Within r2SCAN molecular dynamics, one impact of a neutral 25 eV Kr atom on H-Si(100)(2×1) with one Si-H bond on each dimer atom (normal-incidence trajectory, lateral offset 1.92 Å from Si (1.2 Å below top) and 0.14 Å from Si (2.5 Å below top), T = 0 K, depths from the top host atom (positive into the slab)) (remark: one trajectory, not a mean) is found to have a kinetic energy of the slab (at 56.2 fs) of 4.27 eV, a kinetic energy of the slab (at 58.4 fs) of 5.39 eV, a kinetic energy of the slab (at 137.7 fs) of 4.54 eV, a kinetic energy of the slab (at 256.5 fs) of 5.15 eV, a kinetic energy of the slab (at 412.7 fs) of 4.59 eV and a kinetic energy of the slab (at 538.1 fs) of 3.43 eV.